Calculated properties

When a Pd(Co) center in CoHfNiSi₂ [I4̄m2] (1 in every 5 substituted) is calculated with DFT (PBEsol), the lattice constant a is 3.712 Å, the lattice constant c is 9.686 Å, the mean distance from the doped site to its 4 nearest neighbours is 2.343 Å and the change in volume per atom is 2.018 %.